Computed values

Within DFT-PBE, In3VSe4 (space group I-43m) is found to have a ρ of 5.09 g/cm3, an E<sub>compound</sub> − E<sub>competing</sub> phases of 95 meV atom⁻¹ and a cohesive energy per atom of 3.32 eV atom⁻¹.